Simulation summary

1. tetragonal Mo1 Pt3 (space group P4/mmm), neutral platinum-site vacancy (V_Pt) (next to 12 Pt), 36-atom cell: DFT-HSE06 electronic density of states near the Fermi level (within about 0.4 eV) 0.663 states/eV per atom
2. tetragonal Cu2 Ni1 Ti1(100) surface (space group P4/nmm), 9.2 Å film: DFT-r2SCAN γ_surf 2.33 J/m^2
3. orthorhombic Al2 Cu1 Ir1 (space group Cmme), cadmium on the iridium site (Cd_Ir), 1 in 8: DFT-PBEsol (remark: doubtful: two programs disagree under PBEsol) substitution energy 4.38 eV
4. Fe2IrRh6 (space group C2/m), (100) surface, 12.4 Å film: DFT-HSE06 theoretical band gap 0.00 eV
5. orthorhombic Mo1 Ta3(001) surface (space group Imma), 9.2 Å film: DFT-PBEsol (remark: doubtful) electronic density of states near the Fermi level (within about 0.2 eV) 1.110 states/eV per atom
6. NiAu2Zn (space group P4mm), (110) surface, 8.1 Å film: DFT (LDA) electronic density of states near the Fermi level (within about 0.2 eV) 0.485 states/eV per atom
7. RhPSe (space group P213): DFT-HSE06 median energy of optical transitions 4.421 eV
8. tetragonal La1 O1 Sn1(100) surface (space group P4/nmm), 4.0 Å film: DFT (LDA) (remark: doubtful) work function φ 3.54 eV
9. rhombohedral F6 Pd1 Sr1 (space group R3̄), neutral palladium-site vacancy (V_Pd), 32-atom cell: r²SCAN+rVV10 total spin magnetic moment of the cell 4 Bohr magnetons, highest spin moment of any atom 0.655 Bohr magnetons
10. orthorhombic Cu1 Hf1 Si4 Zr1(001) surface (space group Cmcm), 7.3 Å film: HISS (remark: doubtful: it includes the strain energy of another functional's geometry) γ_surf 1.96 J/m^2
11. Ag3Zn2F8 (space group C2/m), (010) surface, 9.6 Å film: DFT-HSE06 (remark: doubtful: it includes the strain energy of another functional's geometry) γ_surf 0.23 J/m^2
12. MnNi3 (space group R-3m), (0001) surface, 4.0 Å film: DFT-r2SCAN work function φ 4.60 eV